Relaxed structures from a DFT study of atomic C adsorbed on Ni/Si-terminated NiSi(111) precovered with 8.6 CO per nm²

They can include metastable forms and reference structures, such as a clean host or a free molecule. Learned potentials proposed many of the starting structures, and made any amorphous part.

A slab (C11Ni42O10Si48), relaxed in rev-vdW-DF2 with the first 51 atoms held:
111
Lattice="12.2077 0 0 -3.6401 9.4845 0 0 0 25" pbc="T T F"
Si 10.925 0.632 6
Si 5.643 3.794 6
Si 0.36 6.955 6
Ni 10.224 2.833 6.214
Ni 4.942 5.995 6.214
Ni -0.341 9.156 6.214
Si 5.426 0.475 6.349
Si 0.144 3.637 6.349
Si 7.069 6.798 6.349
Si 1.746 1.488 6.425
Si 8.671 4.65 6.425
Si 3.389 7.811 6.425
Ni 3.874 2.291 6.56
Ni -1.409 5.453 6.56
Ni 5.516 8.614 6.56
Si 8.455 1.331 6.774
Si 3.172 4.492 6.774
Si -2.11 7.654 6.774
Ni 6.365 2.25 7.511
Ni 1.083 5.412 7.511
Ni 8.008 8.573 7.511
Ni -0.119 1.743 7.78
Ni 6.806 4.905 7.78
Ni 1.523 8.066 7.78
Si 9.998 2.662 8.517
Si 4.716 5.824 8.517
Si -0.567 8.985 8.517
Ni 2.372 1.702 8.731
Ni 9.297 4.863 8.731
Ni 4.015 8.025 8.731
Si 6.102 0.357 8.942
Si 4.499 2.505 8.866
Si 0.82 3.518 8.942
Si -0.783 5.667 8.866
Si 7.745 6.68 8.942
Si 6.142 8.828 8.866
Ni 8.229 1.16 9.077
Ni 2.947 4.321 9.077
Ni -2.336 7.483 9.077
Si 0.603 0.2 9.291
Si 7.528 3.361 9.291
Si 2.246 6.522 9.291
Ni 10.721 1.119 10.028
Ni 5.438 4.28 10.028
Ni 0.156 7.441 10.028
Ni 4.236 0.612 10.296
Ni -1.046 3.773 10.296
Ni 5.879 6.934 10.296
Si 2.147 1.531 11.033
Si 9.072 4.692 11.033
Si 3.789 7.854 11.033
Ni 6.685 0.585 11.245
Ni 8.376 6.857 11.198
Ni 1.387 3.72 11.281
Si 3.534 4.58 11.328
Si 8.835 1.345 11.362
Si -1.697 7.653 11.393
Si 5.149 2.431 11.466
Ni 2.017 6.377 11.48
Si 6.837 8.698 11.463
Ni 7.275 3.183 11.622
Ni -3.26 9.459 11.609
Si -0.053 5.503 11.693
Si -0.326 2.211 11.861
Si 6.551 5.407 11.87
Si 1.34 8.567 11.896
Ni 4.449 6.276 12.52
Ni 9.701 3.097 12.584
Ni -0.824 9.441 12.561
Ni 3.286 2.781 12.711
Ni 4.949 8.888 12.69
Ni -2.035 5.778 12.851
Si 8.16 6.671 13.515
Si 6.44 0.577 13.569
Si 1.065 3.557 13.723
Si 1.844 6.697 13.735
Ni 7.433 8.854 13.819
Si 0.936 0.373 13.883
Si 9.526 1.14 13.852
Ni 5.737 2.785 13.88
Si 7.848 3.817 13.852
Si -1.028 7.549 13.997
Ni -0.629 2.035 14.234
Ni 6.281 5.504 14.214
Ni 1.017 8.771 14.234
Si 3.732 1.299 14.281
Si 4.037 4.506 14.299
Ni 0.011 5.543 14.336
Si 10.508 4.137 14.443
C 8.024 0.23 14.497
C 3.439 6.226 14.481
Si 4.806 7.455 14.486
C 2.661 3.246 14.641
C -2.014 8.621 15.312
O 2.931 2.143 15.514
O 4.47 8.75 15.543
C 5.963 2.474 15.626
C 8.978 3.946 15.592
C 7.264 8.595 15.586
C -0.436 2.078 16.02
C 6.211 5.648 15.992
C 1.306 8.635 15.983
C 0.244 5.547 16.1
O -2.056 8.624 16.507
O 6.117 2.253 16.744
O 8.668 3.863 16.737
O 7.305 8.486 16.73
O 6.184 5.675 17.141
O 1.519 8.574 17.109
O -0.26 2.117 17.152
O 0.468 5.48 17.226

A slab (C11Ni42O10Si48), relaxed in rev-vdW-DF2 with the first 51 atoms held:
111
Lattice="12.2077 0 0 -3.6401 9.4845 0 0 0 25" pbc="T T F"
Si 10.925 0.632 6
Si 5.643 3.794 6
Si 0.36 6.955 6
Ni 10.224 2.833 6.214
Ni 4.942 5.995 6.214
Ni -0.341 9.156 6.214
Si 5.426 0.475 6.349
Si 0.144 3.637 6.349
Si 7.069 6.798 6.349
Si 1.746 1.488 6.425
Si 8.671 4.65 6.425
Si 3.389 7.811 6.425
Ni 3.874 2.291 6.56
Ni -1.409 5.453 6.56
Ni 5.516 8.614 6.56
Si 8.455 1.331 6.774
Si 3.172 4.492 6.774
Si -2.11 7.654 6.774
Ni 6.365 2.25 7.511
Ni 1.083 5.412 7.511
Ni 8.008 8.573 7.511
Ni -0.119 1.743 7.78
Ni 6.806 4.905 7.78
Ni 1.523 8.066 7.78
Si 9.998 2.662 8.517
Si 4.716 5.824 8.517
Si -0.567 8.985 8.517
Ni 2.372 1.702 8.731
Ni 9.297 4.863 8.731
Ni 4.015 8.025 8.731
Si 6.102 0.357 8.942
Si 4.499 2.505 8.866
Si 0.82 3.518 8.942
Si -0.783 5.667 8.866
Si 7.745 6.68 8.942
Si 6.142 8.828 8.866
Ni 8.229 1.16 9.077
Ni 2.947 4.321 9.077
Ni -2.336 7.483 9.077
Si 0.603 0.2 9.291
Si 7.528 3.361 9.291
Si 2.246 6.522 9.291
Ni 10.721 1.119 10.028
Ni 5.438 4.28 10.028
Ni 0.156 7.441 10.028
Ni 4.236 0.612 10.296
Ni -1.046 3.773 10.296
Ni 5.879 6.934 10.296
Si 2.147 1.531 11.033
Si 9.072 4.692 11.033
Si 3.789 7.854 11.033
Ni 6.699 0.592 11.244
Ni 8.38 6.867 11.181
Ni 1.403 3.724 11.286
Si 8.847 1.344 11.361
Si 3.557 4.593 11.351
Si -1.701 7.688 11.388
Si 5.184 2.434 11.455
Si -0.131 5.536 11.483
Si 6.843 8.695 11.46
Ni 7.302 3.191 11.629
Ni 1.972 6.344 11.557
Ni -3.259 9.462 11.604
Si -0.317 2.196 11.838
Si 6.559 5.413 11.872
Si 1.348 8.592 11.872
Ni 9.753 3.095 12.558
Ni 4.451 6.306 12.558
Ni -0.786 9.464 12.564
Ni 3.325 2.755 12.691
Ni 4.973 8.893 12.695
Ni -2.006 5.785 12.814
Si 8.215 6.683 13.498
Si 6.494 0.598 13.57
Si 1.162 3.415 13.669
Si 9.568 1.158 13.838
Si 2.142 6.854 13.764
Ni 7.456 8.847 13.836
Si 0.981 0.327 13.897
Ni 5.836 2.817 13.882
Si 7.985 3.856 13.86
Ni 0.291 5.549 13.929
Si -0.941 7.537 13.918
Ni -0.571 2.011 14.238
Ni 6.385 5.479 14.215
Ni 1.091 8.781 14.241
Si 3.837 1.319 14.273
Si -1.506 4.176 14.335
Si 4.123 4.505 14.288
C 8.072 0.264 14.506
Si 4.97 7.498 14.53
C 2.738 3.252 14.641
C 3.621 6.242 14.614
C -1.938 8.524 15.288
O 3.039 2.154 15.514
C 6.117 2.497 15.616
C 9.198 4.056 15.56
C 7.315 8.596 15.607
O 4.531 8.801 15.554
C 0.652 5.514 15.67
C -0.412 2.079 16.028
C 6.347 5.625 16
C 1.293 8.676 16.006
O -1.979 8.498 16.482
O 6.3 2.281 16.731
O 8.934 4.028 16.717
O 0.881 5.425 16.795
O 7.384 8.501 16.752
O 6.344 5.652 17.149
O 1.476 8.643 17.138
O -0.249 2.141 17.16

A slab (C11Ni42O10Si48), relaxed in rev-vdW-DF2 with the first 51 atoms held:
111
Lattice="12.2077 0 0 -3.6401 9.4845 0 0 0 25" pbc="T T F"
Si 10.925 0.632 6
Si 5.643 3.794 6
Si 0.36 6.955 6
Ni 10.224 2.833 6.214
Ni 4.942 5.995 6.214
Ni -0.341 9.156 6.214
Si 5.426 0.475 6.349
Si 0.144 3.637 6.349
Si 7.069 6.798 6.349
Si 1.746 1.488 6.425
Si 8.671 4.65 6.425
Si 3.389 7.811 6.425
Ni 3.874 2.291 6.56
Ni -1.409 5.453 6.56
Ni 5.516 8.614 6.56
Si 8.455 1.331 6.774
Si 3.172 4.492 6.774
Si -2.11 7.654 6.774
Ni 6.365 2.25 7.511
Ni 1.083 5.412 7.511
Ni 8.008 8.573 7.511
Ni -0.119 1.743 7.78
Ni 6.806 4.905 7.78
Ni 1.523 8.066 7.78
Si 9.998 2.662 8.517
Si 4.716 5.824 8.517
Si -0.567 8.985 8.517
Ni 2.372 1.702 8.731
Ni 9.297 4.863 8.731
Ni 4.015 8.025 8.731
Si 6.102 0.357 8.942
Si 4.499 2.505 8.866
Si 0.82 3.518 8.942
Si -0.783 5.667 8.866
Si 7.745 6.68 8.942
Si 6.142 8.828 8.866
Ni 8.229 1.16 9.077
Ni 2.947 4.321 9.077
Ni -2.336 7.483 9.077
Si 0.603 0.2 9.291
Si 7.528 3.361 9.291
Si 2.246 6.522 9.291
Ni 10.721 1.119 10.028
Ni 5.438 4.28 10.028
Ni 0.156 7.441 10.028
Ni 4.236 0.612 10.296
Ni -1.046 3.773 10.296
Ni 5.879 6.934 10.296
Si 2.147 1.531 11.033
Si 9.072 4.692 11.033
Si 3.789 7.854 11.033
Ni 8.368 6.87 11.197
Ni 6.686 0.575 11.267
Ni 1.395 3.742 11.281
Si 8.847 1.353 11.353
Si 5.211 2.426 11.432
Si 3.566 4.594 11.36
Si -1.708 7.702 11.385
Si -0.12 5.55 11.518
Si 6.863 8.691 11.453
Ni 0.4 0.004 11.569
Ni 7.324 3.193 11.631
Ni 1.998 6.348 11.593
Si -0.314 2.217 11.849
Si 6.552 5.427 11.876
Si 1.308 8.565 11.873
Ni 2.838 0.009 12.598
Ni 3.318 2.67 12.629
Ni 9.758 3.101 12.578
Ni 4.971 8.898 12.634
Ni 4.402 6.336 12.664
Ni -2.027 5.802 12.82
Si 8.145 6.687 13.536
Si 6.513 0.413 13.627
Si 1.175 3.518 13.673
Ni 5.899 2.646 13.819
Ni 7.487 8.89 13.769
Si 0.931 0.408 13.867
Si 9.535 1.152 13.872
Si 7.978 3.849 13.867
Si 4.225 4.393 13.931
Si 2.469 6.747 13.902
Si -1.09 7.571 13.934
Ni 0.359 5.726 14.027
Si 3.904 1.284 14.249
Ni -0.598 2.083 14.245
Ni 6.283 5.375 14.209
Ni 1.023 8.593 14.244
Si -1.489 4.251 14.342
C 8.099 0.183 14.526
C 2.805 3.299 14.563
Si 5.052 7.886 14.715
C -2.132 8.556 15.272
O 3.11 2.219 15.448
C 6.794 8.392 15.501
C 6.193 2.437 15.565
C 9.214 4.147 15.565
C 3.54 6.982 15.615
C 0.477 5.569 15.809
C -0.472 2.042 16.042
C 6.252 5.496 16.009
C 1.039 8.697 16.038
O -2.236 8.522 16.459
O 7.202 8.445 16.61
O 6.333 2.275 16.696
O 8.933 4.202 16.715
O 3.342 6.583 16.72
O 0.559 5.405 16.943
O -0.34 2.018 17.178
O 6.216 5.508 17.154
O 1.073 8.799 17.179

A slab (C10Ni42O10Si48), relaxed in rev-vdW-DF2 with the first 51 atoms held:
110
Lattice="12.2077 0 0 -3.6401 9.4845 0 0 0 25" pbc="T T F"
Si 10.925 0.632 6
Si 5.643 3.794 6
Si 0.36 6.955 6
Ni 10.224 2.833 6.214
Ni 4.942 5.995 6.214
Ni -0.341 9.156 6.214
Si 5.426 0.475 6.349
Si 0.144 3.637 6.349
Si 7.069 6.798 6.349
Si 1.746 1.488 6.425
Si 8.671 4.65 6.425
Si 3.389 7.811 6.425
Ni 3.874 2.291 6.56
Ni -1.409 5.453 6.56
Ni 5.516 8.614 6.56
Si 8.455 1.331 6.774
Si 3.172 4.492 6.774
Si -2.11 7.654 6.774
Ni 6.365 2.25 7.511
Ni 1.083 5.412 7.511
Ni 8.008 8.573 7.511
Ni -0.119 1.743 7.78
Ni 6.806 4.905 7.78
Ni 1.523 8.066 7.78
Si 9.998 2.662 8.517
Si 4.716 5.824 8.517
Si -0.567 8.985 8.517
Ni 2.372 1.702 8.731
Ni 9.297 4.863 8.731
Ni 4.015 8.025 8.731
Si 6.102 0.357 8.942
Si 4.499 2.505 8.866
Si 0.82 3.518 8.942
Si -0.783 5.667 8.866
Si 7.745 6.68 8.942
Si 6.142 8.828 8.866
Ni 8.229 1.16 9.077
Ni 2.947 4.321 9.077
Ni -2.336 7.483 9.077
Si 0.603 0.2 9.291
Si 7.528 3.361 9.291
Si 2.246 6.522 9.291
Ni 10.721 1.119 10.028
Ni 5.438 4.28 10.028
Ni 0.156 7.441 10.028
Ni 4.236 0.612 10.296
Ni -1.046 3.773 10.296
Ni 5.879 6.934 10.296
Si 2.147 1.531 11.033
Si 9.072 4.692 11.033
Si 3.789 7.854 11.033
Ni 6.729 0.549 11.208
Ni 8.35 6.887 11.191
Ni 1.387 3.741 11.279
Si 3.546 4.537 11.342
Si 8.872 1.373 11.367
Si 5.24 2.39 11.441
Si -1.718 7.707 11.387
Si -0.126 5.565 11.499
Ni 7.33 3.181 11.646
Ni 1.994 6.347 11.625
Si 6.845 8.683 11.576
Ni -3.256 9.483 11.553
Si -0.319 2.201 11.838
Si 6.621 5.403 11.848
Si 1.266 8.567 11.864
Ni 9.835 3.164 12.509
Ni 2.791 0.002 12.609
Ni 3.333 2.614 12.615
Ni 4.437 6.262 12.568
Ni -2.015 5.857 12.804
Ni 4.908 8.962 12.784
Si 6.536 0.289 13.511
Si 8.131 6.741 13.53
Si 1.184 3.501 13.633
Si 0.802 0.34 13.862
Si 9.327 1.356 13.95
Ni 5.882 2.53 13.884
Si 4.264 4.303 13.878
Si 2.606 6.927 13.873
Si 8.05 3.488 14.002
Ni 0.477 5.753 13.957
Si -1.079 7.562 13.959
Ni 7.147 8.915 14.131
Ni -0.6 2.112 14.206
Ni 6.336 5.258 14.203
Si 3.841 1.259 14.275
Si -1.445 4.296 14.292
Si 5.396 7.396 14.318
Ni 0.991 8.592 14.266
C 2.801 3.289 14.539
C -2.148 8.529 15.269
O 3.058 2.226 15.457
C 3.864 7.285 15.527
C 6.082 2.256 15.635
C 9.284 4.191 15.552
C 0.784 5.561 15.706
C 7.032 8.803 15.927
C -0.433 2.185 15.993
C 6.298 5.344 16.003
C 0.957 8.678 16.064
O -2.261 8.533 16.461
O 9.02 4.416 16.688
O 3.595 7.354 16.681
O 6.242 2.039 16.756
O 0.981 5.384 16.825
O -0.262 2.257 17.125
O 6.203 5.412 17.144
O 6.958 8.723 17.07
O 0.878 8.769 17.204
